First-principles data

Calculations on NaSnS₂ (No. 166) (r2SCAN lattice parameters and atomic positions) with HSE06 + Boltzmann transport with a constant mean free path (remark: not checked against measurements; the lattice has imaginary phonons at 295 K in one or more functionals) yield a transverse orbital magnetoresistance Δρ/ρ (averaged over three axes, with field times mean free path at 100 T nm) of 0.30 %, a transverse orbital magnetoresistance Δρ/ρ (averaged over three axes, with field times mean free path at 1000 T nm) of 19 %, a longitudinal orbital magnetoresistance Δρ/ρ (averaged over three axes, with field times mean free path at 100 T nm) of 0.23 % and a longitudinal orbital magnetoresistance Δρ/ρ (averaged over three axes, with field times mean free path at 1000 T nm) of 12 %.
Calculations on CaMo6S8 (R-3) (r2SCAN structure) with HSE06 + Boltzmann transport with a constant mean free path (remark: not checked against measurements) yield a transverse orbital magnetoresistance Δρ/ρ (averaged over three axes, with field times mean free path at 100 T nm) of 1.8 %, a transverse orbital magnetoresistance Δρ/ρ (averaged over three axes, with field times mean free path at 1000 T nm) of 53 %, a longitudinal orbital magnetoresistance Δρ/ρ (averaged over three axes, with field times mean free path at 100 T nm) of 0.80 % and a longitudinal orbital magnetoresistance Δρ/ρ (averaged over three axes, with field times mean free path at 1000 T nm) of 17 %.
Calculations on cubic Laves phase Al₂La (r2SCAN lattice parameters and atomic positions) with r2SCAN+SOC + Boltzmann transport with a constant mean free path (remark: not checked against measurements) yield a transverse orbital magnetoresistance Δρ/ρ (averaged over three axes, with field times mean free path at 100 T nm) of 1.7 %, a transverse orbital magnetoresistance Δρ/ρ (averaged over three axes, with field times mean free path at 1000 T nm) of 39 %, a longitudinal orbital magnetoresistance Δρ/ρ (averaged over three axes, with field times mean free path at 100 T nm) of 0.58 % and a longitudinal orbital magnetoresistance Δρ/ρ (averaged over three axes, with field times mean free path at 1000 T nm) of 14 %.
With HSE06 + Boltzmann transport with a constant mean free path, we obtain for KHg₂ (No. 74) (r2SCAN-optimized geometry with lattice parameters a < b < c) (remark: not checked against measurements) a transverse orbital magnetoresistance Δρ/ρ (averaged over three axes, with field times mean free path at 100 T nm) of 1.9 %, a transverse orbital magnetoresistance Δρ/ρ (averaged over three axes, with field times mean free path at 1000 T nm) of 45 %, a longitudinal orbital magnetoresistance Δρ/ρ (averaged over three axes, with field times mean free path at 100 T nm) of 1.5 % and a longitudinal orbital magnetoresistance Δρ/ρ (averaged over three axes, with field times mean free path at 1000 T nm) of 26 %.
Calculations on Ca₂Pd₃Sb₄ (No. 139) (r2SCAN lattice parameters and atomic positions) with HSE06 + Boltzmann transport with a constant mean free path (remark: not checked against measurements) yield a transverse orbital magnetoresistance Δρ/ρ (averaged over three axes, with field times mean free path at 100 T nm) of 4.9 %, a transverse orbital magnetoresistance Δρ/ρ (averaged over three axes, with field times mean free path at 1000 T nm) of 110 %, a longitudinal orbital magnetoresistance Δρ/ρ (averaged over three axes, with field times mean free path at 100 T nm) of 1.8 % and a longitudinal orbital magnetoresistance Δρ/ρ (averaged over three axes, with field times mean free path at 1000 T nm) of 20 %.
With r2SCAN + Boltzmann transport with a constant mean free path, we obtain for NbNiB₂ (No. 62) (r2SCAN cell and atomic positions, with c > a > b) (remark: not checked against measurements) a transverse orbital magnetoresistance Δρ/ρ (averaged over three axes, with field times mean free path at 100 T nm) of 1.9 %, a transverse orbital magnetoresistance Δρ/ρ (averaged over three axes, with field times mean free path at 1000 T nm) of 45 %, a longitudinal orbital magnetoresistance Δρ/ρ (averaged over three axes, with field times mean free path at 100 T nm) of 0.69 % and a longitudinal orbital magnetoresistance Δρ/ρ (averaged over three axes, with field times mean free path at 1000 T nm) of 15 %.
Calculations on Ca₆Ag₁₆N (No. 229) (r2SCAN lattice parameters and atomic positions) with r2SCAN+SOC + Boltzmann transport with a constant mean free path (remark: not checked against measurements) yield a transverse orbital magnetoresistance Δρ/ρ (averaged over three axes, with field times mean free path at 100 T nm) of 9.0 %, a transverse orbital magnetoresistance Δρ/ρ (averaged over three axes, with field times mean free path at 1000 T nm) of 130 %, a longitudinal orbital magnetoresistance Δρ/ρ (averaged over three axes, with field times mean free path at 100 T nm) of 5.8 % and a longitudinal orbital magnetoresistance Δρ/ρ (averaged over three axes, with field times mean free path at 1000 T nm) of 59 %.
With LAK + Boltzmann transport with a constant mean free path, we obtain for YRh₂Si₂ (No. 139) (r2SCAN lattice parameters and atomic positions) (remark: not checked against measurements) a transverse orbital magnetoresistance Δρ/ρ (averaged over three axes, with field times mean free path at 100 T nm) of 0.78 %, a transverse orbital magnetoresistance Δρ/ρ (averaged over three axes, with field times mean free path at 1000 T nm) of 20 %, a longitudinal orbital magnetoresistance Δρ/ρ (averaged over three axes, with field times mean free path at 100 T nm) of 0.39 % and a longitudinal orbital magnetoresistance Δρ/ρ (averaged over three axes, with field times mean free path at 1000 T nm) of 12 %.
Calculations on LuAu₂In (No. 225) (r2SCAN lattice parameters and atomic positions) with LAK + Boltzmann transport with a constant mean free path (remark: not checked against measurements) yield a transverse orbital magnetoresistance Δρ/ρ (averaged over three axes, with field times mean free path at 100 T nm) of 2.0 %, a transverse orbital magnetoresistance Δρ/ρ (averaged over three axes, with field times mean free path at 1000 T nm) of 47 %, a longitudinal orbital magnetoresistance Δρ/ρ (averaged over three axes, with field times mean free path at 100 T nm) of 1.5 % and a longitudinal orbital magnetoresistance Δρ/ρ (averaged over three axes, with field times mean free path at 1000 T nm) of 22 %.
With HSE06 + Boltzmann transport with a constant mean free path, we obtain for PtGa (No. 198) (r2SCAN lattice parameters and atomic positions) (remark: not checked against measurements) a transverse orbital magnetoresistance Δρ/ρ (averaged over three axes, with field times mean free path at 100 T nm) of 1.7 %, a transverse orbital magnetoresistance Δρ/ρ (averaged over three axes, with field times mean free path at 1000 T nm) of 78 %, a longitudinal orbital magnetoresistance Δρ/ρ (averaged over three axes, with field times mean free path at 100 T nm) of 0.40 % and a longitudinal orbital magnetoresistance Δρ/ρ (averaged over three axes, with field times mean free path at 1000 T nm) of 9.5 %.
With LAK + Boltzmann transport with a constant mean free path, we obtain for IrGe4 (P3121) (r2SCAN structure) (remark: not checked against measurements) a transverse orbital magnetoresistance Δρ/ρ (averaged over three axes, with field times mean free path at 100 T nm) of 2.5 %, a transverse orbital magnetoresistance Δρ/ρ (averaged over three axes, with field times mean free path at 1000 T nm) of 110 %, a longitudinal orbital magnetoresistance Δρ/ρ (averaged over three axes, with field times mean free path at 100 T nm) of 1.3 % and a longitudinal orbital magnetoresistance Δρ/ρ (averaged over three axes, with field times mean free path at 1000 T nm) of 40 %.
Calculations on RbAu₄In₂ (No. 140) (r2SCAN lattice parameters and atomic positions) with LAK + Boltzmann transport with a constant mean free path (remark: not checked against measurements) yield a transverse orbital magnetoresistance Δρ/ρ (averaged over three axes, with field times mean free path at 100 T nm) of 8.2 %, a transverse orbital magnetoresistance Δρ/ρ (averaged over three axes, with field times mean free path at 1000 T nm) of 150 %, a longitudinal orbital magnetoresistance Δρ/ρ (averaged over three axes, with field times mean free path at 100 T nm) of 4.8 % and a longitudinal orbital magnetoresistance Δρ/ρ (averaged over three axes, with field times mean free path at 1000 T nm) of 55 %.
Calculations on LaAu (Pnma) (r2SCAN structure, axes b < c < a) with HSE06 + Boltzmann transport with a constant mean free path (remark: not checked against measurements) yield a transverse orbital magnetoresistance Δρ/ρ (averaged over three axes, with field times mean free path at 100 T nm) of 5.0 %, a transverse orbital magnetoresistance Δρ/ρ (averaged over three axes, with field times mean free path at 1000 T nm) of 110 %, a longitudinal orbital magnetoresistance Δρ/ρ (averaged over three axes, with field times mean free path at 100 T nm) of 2.2 % and a longitudinal orbital magnetoresistance Δρ/ρ (averaged over three axes, with field times mean free path at 1000 T nm) of 27 %.
Calculations on B2 PdBe (r2SCAN lattice parameters and atomic positions) with HSE06 + Boltzmann transport with a constant mean free path (remark: not checked against measurements; the lattice has imaginary phonons at 295 K in one or more functionals) yield a transverse orbital magnetoresistance Δρ/ρ (averaged over three axes, with field times mean free path at 100 T nm) of 0.83 %, a transverse orbital magnetoresistance Δρ/ρ (averaged over three axes, with field times mean free path at 1000 T nm) of 25 %, a longitudinal orbital magnetoresistance Δρ/ρ (averaged over three axes, with field times mean free path at 100 T nm) of 0.084 % and a longitudinal orbital magnetoresistance Δρ/ρ (averaged over three axes, with field times mean free path at 1000 T nm) of 2.3 %.
With r2SCAN + Boltzmann transport with a constant mean free path, we obtain for Rb3Cu8Se6 (C2/m) (r2SCAN structure, axes b < c < a) (remark: not checked against measurements) a transverse orbital magnetoresistance Δρ/ρ (averaged over three axes, with field times mean free path at 100 T nm) of 2.5 %, a transverse orbital magnetoresistance Δρ/ρ (averaged over three axes, with field times mean free path at 1000 T nm) of 59 %, a longitudinal orbital magnetoresistance Δρ/ρ (averaged over three axes, with field times mean free path at 100 T nm) of 2.2 % and a longitudinal orbital magnetoresistance Δρ/ρ (averaged over three axes, with field times mean free path at 1000 T nm) of 42 %.
With PBEsol + Boltzmann transport with a constant mean free path, we obtain for Zr5Te4 (I4/m) (r2SCAN structure) (remark: not checked against measurements) a transverse orbital magnetoresistance Δρ/ρ (averaged over three axes, with field times mean free path at 100 T nm) of 2.6 %, a transverse orbital magnetoresistance Δρ/ρ (averaged over three axes, with field times mean free path at 1000 T nm) of 70 %, a longitudinal orbital magnetoresistance Δρ/ρ (averaged over three axes, with field times mean free path at 100 T nm) of 1.4 % and a longitudinal orbital magnetoresistance Δρ/ρ (averaged over three axes, with field times mean free path at 1000 T nm) of 34 %.
With LAK + Boltzmann transport with a constant mean free path, we obtain for SrNi2As2 (I4/mmm) (r2SCAN structure) (remark: not checked against measurements) a transverse orbital magnetoresistance Δρ/ρ (averaged over three axes, with field times mean free path at 100 T nm) of 1.1 %, a transverse orbital magnetoresistance Δρ/ρ (averaged over three axes, with field times mean free path at 1000 T nm) of 34 %, a longitudinal orbital magnetoresistance Δρ/ρ (averaged over three axes, with field times mean free path at 100 T nm) of 0.39 % and a longitudinal orbital magnetoresistance Δρ/ρ (averaged over three axes, with field times mean free path at 1000 T nm) of 10 %.
Calculations on Lu₅Ir₂ (No. 15) (structure optimized with r2SCAN, axes chosen so that a > c > b) with r2SCAN+SOC + Boltzmann transport with a constant mean free path (remark: not checked against measurements) yield a transverse orbital magnetoresistance Δρ/ρ (averaged over three axes, with field times mean free path at 100 T nm) of 2.9 %, a transverse orbital magnetoresistance Δρ/ρ (averaged over three axes, with field times mean free path at 1000 T nm) of 71 %, a longitudinal orbital magnetoresistance Δρ/ρ (averaged over three axes, with field times mean free path at 100 T nm) of 1.4 % and a longitudinal orbital magnetoresistance Δρ/ρ (averaged over three axes, with field times mean free path at 1000 T nm) of 29 %.
Calculations on Sc₆Pb₅ (No. 72) (r2SCAN-optimized geometry with lattice parameters c < a < b) with HSE06 + Boltzmann transport with a constant mean free path (remark: not checked against measurements) yield a transverse orbital magnetoresistance Δρ/ρ (averaged over three axes, with field times mean free path at 100 T nm) of 3.8 %, a transverse orbital magnetoresistance Δρ/ρ (averaged over three axes, with field times mean free path at 1000 T nm) of 81 %, a longitudinal orbital magnetoresistance Δρ/ρ (averaged over three axes, with field times mean free path at 100 T nm) of 1.8 % and a longitudinal orbital magnetoresistance Δρ/ρ (averaged over three axes, with field times mean free path at 1000 T nm) of 26 %.
Calculations on La3Pt4 (R-3) (r2SCAN structure) with LAK + Boltzmann transport with a constant mean free path (remark: not checked against measurements) yield a transverse orbital magnetoresistance Δρ/ρ (averaged over three axes, with field times mean free path at 100 T nm) of 3.1 %, a transverse orbital magnetoresistance Δρ/ρ (averaged over three axes, with field times mean free path at 1000 T nm) of 79 %, a longitudinal orbital magnetoresistance Δρ/ρ (averaged over three axes, with field times mean free path at 100 T nm) of 1.7 % and a longitudinal orbital magnetoresistance Δρ/ρ (averaged over three axes, with field times mean free path at 1000 T nm) of 33 %.
Calculations on CaRu₂Ge₂ (No. 139) (r2SCAN lattice parameters and atomic positions) with PBEsol + Boltzmann transport with a constant mean free path (remark: not checked against measurements) yield a transverse orbital magnetoresistance Δρ/ρ (averaged over three axes, with field times mean free path at 100 T nm) of 1.4 %, a transverse orbital magnetoresistance Δρ/ρ (averaged over three axes, with field times mean free path at 1000 T nm) of 51 %, a longitudinal orbital magnetoresistance Δρ/ρ (averaged over three axes, with field times mean free path at 100 T nm) of 0.59 % and a longitudinal orbital magnetoresistance Δρ/ρ (averaged over three axes, with field times mean free path at 1000 T nm) of 9.5 %.
Calculations on C15 SrAl₂ (r2SCAN lattice parameters and atomic positions) with PBEsol + Boltzmann transport with a constant mean free path (remark: not checked against measurements) yield a transverse orbital magnetoresistance Δρ/ρ (averaged over three axes, with field times mean free path at 100 T nm) of 1.4 %, a transverse orbital magnetoresistance Δρ/ρ (averaged over three axes, with field times mean free path at 1000 T nm) of 45 %, a longitudinal orbital magnetoresistance Δρ/ρ (averaged over three axes, with field times mean free path at 100 T nm) of 0.54 % and a longitudinal orbital magnetoresistance Δρ/ρ (averaged over three axes, with field times mean free path at 1000 T nm) of 11 %.
Calculations on HfPtSi (No. 62) (r2SCAN cell and atomic positions, with c > a > b) with r2SCAN + Boltzmann transport with a constant mean free path (remark: not checked against measurements; its Fermi surface is small, so slight doping could change this greatly) yield a transverse orbital magnetoresistance Δρ/ρ (averaged over three axes, with field times mean free path at 100 T nm) of 5.7 %, a transverse orbital magnetoresistance Δρ/ρ (averaged over three axes, with field times mean free path at 1000 T nm) of 180 %, a longitudinal orbital magnetoresistance Δρ/ρ (averaged over three axes, with field times mean free path at 100 T nm) of 1.4 % and a longitudinal orbital magnetoresistance Δρ/ρ (averaged over three axes, with field times mean free path at 1000 T nm) of 18 %.
With r2SCAN+SOC + Boltzmann transport with a constant mean free path, we obtain for LuNiSn₄ (No. 65) (relaxed using the r2SCAN functional, a the shortest axis and b the longest) (remark: not checked against measurements) a transverse orbital magnetoresistance Δρ/ρ (averaged over three axes, with field times mean free path at 100 T nm) of 5.4 %, a transverse orbital magnetoresistance Δρ/ρ (averaged over three axes, with field times mean free path at 1000 T nm) of 110 %, a longitudinal orbital magnetoresistance Δρ/ρ (averaged over three axes, with field times mean free path at 100 T nm) of 2.2 % and a longitudinal orbital magnetoresistance Δρ/ρ (averaged over three axes, with field times mean free path at 1000 T nm) of 26 %.
Calculations on Sr₃Al₂Si₂ (No. 71) (r2SCAN-optimized geometry with lattice parameters a < b < c) with r2SCAN+SOC + Boltzmann transport with a constant mean free path (remark: not checked against measurements) yield a transverse orbital magnetoresistance Δρ/ρ (averaged over three axes, with field times mean free path at 100 T nm) of 0.55 %, a transverse orbital magnetoresistance Δρ/ρ (averaged over three axes, with field times mean free path at 1000 T nm) of 29 %, a longitudinal orbital magnetoresistance Δρ/ρ (averaged over three axes, with field times mean free path at 100 T nm) of 0.18 % and a longitudinal orbital magnetoresistance Δρ/ρ (averaged over three axes, with field times mean free path at 1000 T nm) of 7.4 %.
With r2SCAN + Boltzmann transport with a constant mean free path, we obtain for Bi₃Se₄ (No. 166) (r2SCAN lattice parameters and atomic positions) (remark: not checked against measurements; without dispersion, so weakly bound layers or chains may lie too far apart) a transverse orbital magnetoresistance Δρ/ρ (averaged over three axes, with field times mean free path at 100 T nm) of 2.3 %, a transverse orbital magnetoresistance Δρ/ρ (averaged over three axes, with field times mean free path at 1000 T nm) of 52 %, a longitudinal orbital magnetoresistance Δρ/ρ (averaged over three axes, with field times mean free path at 100 T nm) of 1.6 % and a longitudinal orbital magnetoresistance Δρ/ρ (averaged over three axes, with field times mean free path at 1000 T nm) of 33 %.
Calculations on Y4PdGa12 (Im-3m) (r2SCAN structure) with r2SCAN + Boltzmann transport with a constant mean free path (remark: not checked against measurements) yield a transverse orbital magnetoresistance Δρ/ρ (averaged over three axes, with field times mean free path at 100 T nm) of 8.7 %, a transverse orbital magnetoresistance Δρ/ρ (averaged over three axes, with field times mean free path at 1000 T nm) of 220 %, a longitudinal orbital magnetoresistance Δρ/ρ (averaged over three axes, with field times mean free path at 100 T nm) of 5.5 % and a longitudinal orbital magnetoresistance Δρ/ρ (averaged over three axes, with field times mean free path at 1000 T nm) of 45 %.
Calculations on Pd3Pb (Pm-3m) (r2SCAN structure) with r2SCAN + Boltzmann transport with a constant mean free path (remark: not checked against measurements) yield a transverse orbital magnetoresistance Δρ/ρ (averaged over three axes, with field times mean free path at 100 T nm) of 3.4 %, a transverse orbital magnetoresistance Δρ/ρ (averaged over three axes, with field times mean free path at 1000 T nm) of 120 %, a longitudinal orbital magnetoresistance Δρ/ρ (averaged over three axes, with field times mean free path at 100 T nm) of 1.4 % and a longitudinal orbital magnetoresistance Δρ/ρ (averaged over three axes, with field times mean free path at 1000 T nm) of 13 %.
Calculations on LiBaGe₂ (No. 62) (r2SCAN cell and atomic positions, with c > a > b) with r2SCAN+SOC + Boltzmann transport with a constant mean free path (remark: not checked against measurements) yield a transverse orbital magnetoresistance Δρ/ρ (averaged over three axes, with field times mean free path at 100 T nm) of 3.0 %, a transverse orbital magnetoresistance Δρ/ρ (averaged over three axes, with field times mean free path at 1000 T nm) of 78 %, a longitudinal orbital magnetoresistance Δρ/ρ (averaged over three axes, with field times mean free path at 100 T nm) of 0.39 % and a longitudinal orbital magnetoresistance Δρ/ρ (averaged over three axes, with field times mean free path at 1000 T nm) of 4.9 %.
With PBEsol + Boltzmann transport with a constant mean free path, we obtain for LaPd₂Ga₂ (No. 129) (r2SCAN lattice parameters and atomic positions) (remark: not checked against measurements; a lower, magnetic state may exist) a transverse orbital magnetoresistance Δρ/ρ (averaged over three axes, with field times mean free path at 100 T nm) of 3.2 %, a transverse orbital magnetoresistance Δρ/ρ (averaged over three axes, with field times mean free path at 1000 T nm) of 74 %, a longitudinal orbital magnetoresistance Δρ/ρ (averaged over three axes, with field times mean free path at 100 T nm) of 1.4 % and a longitudinal orbital magnetoresistance Δρ/ρ (averaged over three axes, with field times mean free path at 1000 T nm) of 23 %.
With LAK + Boltzmann transport with a constant mean free path, we obtain for IrCuAl2 (Cmme) (r2SCAN structure, axes a < c < b) (remark: not checked against measurements) a transverse orbital magnetoresistance Δρ/ρ (averaged over three axes, with field times mean free path at 100 T nm) of 0.79 %, a transverse orbital magnetoresistance Δρ/ρ (averaged over three axes, with field times mean free path at 1000 T nm) of 44 %, a longitudinal orbital magnetoresistance Δρ/ρ (averaged over three axes, with field times mean free path at 100 T nm) of 0.32 % and a longitudinal orbital magnetoresistance Δρ/ρ (averaged over three axes, with field times mean free path at 1000 T nm) of 7.1 %.
Calculations on Lu₃Cu₄Ge₄ (No. 71) (r2SCAN-optimized geometry with lattice parameters a < b < c) with PBEsol + Boltzmann transport with a constant mean free path (remark: not checked against measurements) yield a transverse orbital magnetoresistance Δρ/ρ (averaged over three axes, with field times mean free path at 100 T nm) of 1.6 %, a transverse orbital magnetoresistance Δρ/ρ (averaged over three axes, with field times mean free path at 1000 T nm) of 40 %, a longitudinal orbital magnetoresistance Δρ/ρ (averaged over three axes, with field times mean free path at 100 T nm) of 0.57 % and a longitudinal orbital magnetoresistance Δρ/ρ (averaged over three axes, with field times mean free path at 1000 T nm) of 8.7 %.